Calculated properties

| Formula | Symmetry | expt. | Theory | Calculated band gap [eV] |
|---|---|---|---|---|
| CoU6O14 | R3 | - | r²SCAN+U | 0.00 |
| 1T-ZrS2 | P-3m1 | band gap = 1.68 eV (n-type) | HSE06 | 1.67 |